DFT results

According to r2SCAN+rVV10//rev-vdW-DF2, the reaction Al(C2H5)2(acac)* → Al(C2H5)2* + acac* on Al/Cu-terminated θ-CuAl2(101) (acac: acetylacetonate) (remark: this method puts whole depositions too far uphill) has a reaction energy E_rxn, non-interacting separate adsorbates of 0.32 eV.

At the rev-vdW-DF2 level, the surface reaction COH* → CO* + H* over η2-CuAl(001) (Al/Cu termination, b < c < a setting) (remark: not checked against measurements) shows a reaction energy E_rxn, non-interacting separate adsorbates of -0.78 eV.

According to rev-vdW-DF2, the reaction Ni(CH3CH(CH2)CH3)Cl* → Ni(CH3C(CH2)CH3)Cl* + H* on Al-terminated NiAl(100) (remark: this method puts whole depositions too far uphill; a bond is so stretched that an adsorbate may be little more than its pieces) has a reaction energy E_rxn, non-interacting separate adsorbates of -0.30 eV.

At the rev-vdW-DF2 level, the decomposition of surface-bound NH3 to surface-bound NH2 and H on Rh(111) with 11.9 coadsorbed F atoms per nm² (simulation cell of 1.01 nm² in the surface plane) (remark: not checked against measurements; the layer rearranges into a higher form than its reference, and a lower one may exist) shows a reaction energy E_rxn, non-interacting separate adsorbates of 2.19 eV.

At the rev-vdW-DF2//r2SCAN+rVV10 level, the reaction O-Y(MeCp)2* + O3 → O-Y(MeCp)(MeCpO3)* (oxidant's insertion; following O-H* + Y(MeCp)3 → O-Y(MeCp)2* + MeCpH; the grafted Y is bonded to one O and one OH of the surface) on α-cristobalite SiO2(101) with 4.9 Q3 silanols (single Si-OH) per nm² (1.63 nm² slab cell) (remark: not checked against measurements) shows an energy change on going from the separated reactants to the product of -1.04 eV.

According to RPBE//rev-vdW-DF2, the reaction Ni(tmeda)(C2H4)Cl* → Ni(tmeda)Cl* + C2H4* on Ni(111) (tmeda: tetramethylethylenediamine) (remark: this method puts whole depositions too far uphill) has a reaction energy E_rxn, non-interacting separate adsorbates of -1.12 eV.

According to r2SCAN+rVV10, the reaction Si-O + CH3OH → Si-OCH3 + H-O of one molecule with one Si-O bond in amorphous silicon oxycarbide with 9% C and no H (modelled as Si42C10O64) (mean over 3 typical bonds) (remark: this method missed its lab check on reaction energies; the glass is a bond-switching model) has a ΔEr with respect to the isolated gas molecule and the empty glass host (exothermic if < 0) of 0.60 eV.

At the r2SCAN+rVV10//rev-vdW-DF2 level, cyclo[CCCHCCH(O)CH]_ad → CHCCCHCCHO_ad on the (100) surface of Ir (remark: not checked against measurements) shows a reaction energy E_rxn, non-interacting separate adsorbates of -2.07 eV.

At the RPBE//r2SCAN+rVV10 level, the etch step (*As)(*Cl)GaCl2 → the surface without it + GaCl3(g) (GaCl3 leaving; once the site has reacted with 3 Cl2) on clean In0.5Ga0.5As(110) surface (lateral cell area of 1.46 nm²) (remark: not checked against measurements; the alloy is an ordered stand-in) shows a reaction energy with the separated products as the final state of -0.02 eV.

According to HSE06-D3(BJ)//r2SCAN+rVV10 with a ωB97M-V cluster correction, the etch step (*Ge)GeH2Cl → *GeH + GeHCl(g) (GeHCl leaving) on H-Ge(111) surface with each top Ge atom singly terminated (periodic slab with a lateral area of 1.25 nm²) (remark: r2SCAN+rVV10 missed its lab check on desorption) has a reaction energy E_rxn with the separated products as the final state of 1.72 eV.

According to RPBE//rev-vdW-DF2, the reaction H2* → 2 H* on Si-terminated IrSi(011) (axes b < a < c) precovered with 12.7 H per nm² (simulation cell of 1.57 nm² in the surface plane) (remark: not checked against measurements) has a reaction energy E_rxn, non-interacting separate adsorbates of -0.26 eV.

According to rev-vdW-DF2//r2SCAN+rVV10, the reaction SiH2Cl* → SiHCl* + H* (decomposition of an adsorbed fragment; the group's H moves to a surface Si atom that is two bonds from its site) at the two atoms of one dimer (Si-SiH2Cl and Si-Cl) on otherwise clean silicon(001)-2×1, strained by +1.5% in-plane (2.44 nm² slab cell) (remark: not checked against measurements; a bare dimer is flat rather than buckled in some state; on this stretched face a flat dimer may be lower; the reference surface relaxed to a lower form) has a reaction energy into the product at the optimal site identified of -0.77 eV.

According to r2SCAN+rVV10//rev-vdW-DF2, dissociation of adsorbed SiH2I2 into SiHI2* and H* on Ni-terminated δ-Ni2Si(100) (lattice parameters b < a < c) bearing 13.4 Si atoms per nm² (simulation cell of 1.05 nm² in the surface plane) (remark: not checked against measurements; the surface itself rearranges) has a reaction energy E_rxn, non-interacting separate adsorbates of -1.94 eV.

At the r2SCAN+rVV10//rev-vdW-DF2 level, the PtF6 + Zn → PtF5 + ZnF reaction with all species adsorbed on Pt(111) (remark: this method puts whole depositions too far uphill) shows a reaction energy E_rxn, non-interacting separate adsorbates of -1.53 eV.

At the r2SCAN+rVV10//rev-vdW-DF2 level, the surface reaction cyclo[C(CH3)(SiCl3)CHCHCHCH]* → cyclo[C(CH3)(SiCl2)CHCHCHCH]* + Cl* over the Si-terminated (210) facet of HfSi (axes b < c < a) (remark: not checked against measurements) shows a reaction energy E_rxn, non-interacting separate adsorbates of -1.92 eV.

According to r2SCAN+rVV10//rev-vdW-DF2, the dissociation of SiH2Cl2* into SiHCl2* and H* on the Si-terminated C54 TiSi2(111) surface precovered with 5.9 I atoms/nm² (simulation cell of 1.36 nm² in the surface plane) (remark: not checked against measurements; the surface itself rearranges; the layer rearranges into a lower form than its reference; an adsorbed state may be short-lived; the layer has a lower arrangement that the search missed) has a reaction energy E_rxn, non-interacting separate adsorbates of 0.33 eV.